Computed values

r²SCAN+rVV10 gives Cs2SnPo3 (C2/m) a volume of 48.0 Å³/atom.
r²SCAN+rVV10 predicts that Li2BeI4 (I-42m) has a volume of 32.9 Å³/atom.
r²SCAN gives LiEu4Ti3O12 (P-1) a volume of 11.6 Å³/atom.
r²SCAN gives SrAlSbO5 (C2/c) a volume of 13.1 Å³/atom.